First-principles data

Task: estimate the GGA-PBEsol result for a (110)-oriented surface of tetragonal NbRu3Co2Al4 in P4mm (8.5 Å slab).
Answer: near-Fermi-level density of states (DOS, window half-width ≈ 0.2 eV) 0.803 states/eV per atom

Task: estimate the GGA-PBEsol result for a (001)-oriented film of ScZr2Fe (~8 Å thick, indexed on the ordered crystal's axes, outermost Fe replaced by Mn).
Answer: near-Fermi-level density of states (DOS, window half-width ≈ 0.2 eV) 1.351 states/eV per atom